Computed values

r2SCAN+rVV10 run on initially clean Cu2O(111) with 7.3 adsorbed HBr molecules per nm², 1.24 nm² slab cell (remark: a rebuilt layer, which a real surface needn't reach) finished: number of broken back bonds in the cell = 28
r2SCAN+rVV10 run on Ge(110), with one H on each top Ge atom, after adsorbing 26.5 O per nm², 1.36 nm² cell (remark: a rebuilt layer, which a real surface needn't reach) finished: number of broken back bonds in the cell = 25
r2SCAN+rVV10 run on clean Nb(110) surface after uptake of 9.8 S atoms/nm², 0.92 nm² slab cell (remark: a rebuilt layer, which a real surface needn't reach) finished: number of broken back bonds in the cell = 4
r2SCAN+rVV10 run on initially clean m-ZrO2(001) with 2.8 HCl/nm² adsorbed (rearranged structure), 1.07 nm² slab cell (remark: a rebuilt layer, which a real surface needn't reach) finished: number of broken back bonds in the cell = 1
r2SCAN+rVV10 run on initially unpassivated GaN(10-10) with hydrogen adsorbed to an areal density of 4.1 atoms/nm², 0.99 nm² slab cell finished: number of broken back bonds in the cell = 0